First-principles data

At the PBE level, ScLuTa2O8 (scandium lutetium tantalum oxide) [P2] (remark: doubtful) shows a harmonic mean of the directional hole effective masses of 2.829 mₑ.
According to AM05, NaAlH4 [P42/nmc] has a harmonic mean of the directional hole effective masses of 1.121 mₑ.
According to PBE, LuNbO4 (lutetium orthoniobate) [P21] (remark: doubtful) has a harmonic mean of the directional hole effective masses of 2.048 mₑ.
According to vdW-DF-cx, CsCuMoS4 (cesium copper molybdenum sulfide) [F-43m] (remark: doubtful) has a harmonic mean of the directional hole effective masses of 5.284 mₑ.
At the PBE+D3(BJ) level, ordered InSe0.75S0.25 [P3m1] shows a harmonic mean of the directional hole effective masses of 0.136 mₑ, a VRH shear modulus G of 15.85 GPa, a Young's modulus (Voigt–Reuss–Hill average) of 40.25 GPa, a single-crystal elastic constant C11 of 67.15 GPa and a single-crystal elastic constant C12 of 23.48 GPa.
At the PBE level, GaAl2As3 (gallium aluminum arsenide) [I-4m2] (+2% uniaxial strain along [001]) shows a harmonic mean of the directional hole effective masses of 0.179 mₑ.
According to PBEsol, Y2Sc2GaN5 [R3m] has a harmonic mean of the directional hole effective masses of 0.577 mₑ.
According to PBE, CaLa4ZnSe8 [I-4] (remark: doubtful) has a harmonic mean of the directional hole effective masses of 0.402 mₑ.
At the PBE level, TlO4Cl [F-43m] (+2.25% biaxial strain in the (110) plane, other dimensions held) (remark: doubtful) shows a harmonic mean of the directional hole effective masses of 3.750 mₑ.
At the PBE level, NaSc2LiO4 [C2/m] (remark: doubtful) shows a harmonic mean of the directional hole effective masses of 1.037 mₑ.
According to GLLB-SC, In3BP4 [P-43m] (at 2 GPa) has a harmonic mean of the directional hole effective masses of 0.493 mₑ.
At the LDA level, ordered Sc0.8In0.2N [R-3m] (+2% biaxial strain in the (0001) plane, other dimensions held) shows a harmonic mean of the directional hole effective masses of 0.558 mₑ and a mean in-plane normal stress in the tension-positive convention of 10.19 GPa.
According to PBEsol, SrO [P4/nmm] has a harmonic mean of the directional hole effective masses of 1.426 mₑ.
According to PBE, Na3LiZn2S4 [Imm2] (+2.4% uniaxial strain along [100]) (remark: doubtful) has a harmonic mean of the directional hole effective masses of 0.692 mₑ.
At the PBE level, ordered Sc0.25In0.75N [Cm] (+2.4% biaxial strain in the (001) plane) (remark: doubtful) shows a harmonic mean of the directional hole effective masses of 0.328 mₑ.
At the PBE+D3(BJ) level, ordered In0.75Ga0.25Se0.75S0.25 [P3m1] (+1.5% biaxial strain in the (0001) plane) (remark: doubtful: the gap is so narrow that the bands may be inverted) shows a harmonic mean of the directional hole effective masses of 0.090 mₑ.
At the PBE level, Tl3BiF6 (thallium bismuth fluoride) [Fm-3m] (at 1 GPa) shows a harmonic mean of the directional hole effective masses of 0.381 mₑ.
At the PBE+D3 level, AgHZnP2O7 [P-1] (remark: doubtful) shows a harmonic mean of the directional hole effective masses of 6.769 mₑ.
At the PBE level, YSc2InN4 (yttrium scandium indium nitride) [Cmme] (remark: doubtful) shows a harmonic mean of the directional hole effective masses of 0.343 mₑ.
According to LDA, ordered ZnS0.6Se0.4 [R3m] (+2.4% uniaxial strain along [1-100], other dimensions held) has a harmonic mean of the directional hole effective masses of 0.337 mₑ, a strain energy Es of 4.077 meV per atom and a uniaxial stress σ (positive in tension) of 2.944 GPa.
At the PBEsol level, ordered In0.5Al1.5O3 [R3] (+1.5% biaxial strain in the (10-10) plane) (remark: doubtful) shows a harmonic mean of the directional hole effective masses of 2.048 mₑ.
At the PBEsol level, Pb2SnTiO6 (lead tin titanium oxide) [R3m] shows a harmonic mean of the directional hole effective masses of 0.739 mₑ and an energy per atom referenced to the Pmm2 structure of -1.12 meV per atom.
At the WC level, ordered TlMg0.5Zn0.5H3 [Fm-3m] (+2.4% biaxial strain in the (110) plane) (remark: doubtful) shows a harmonic mean of the directional hole effective masses of 0.490 mₑ.
According to mBJ, Be2RbBO3F2 [R32] has a harmonic mean of the directional hole effective masses of 3.640 mₑ.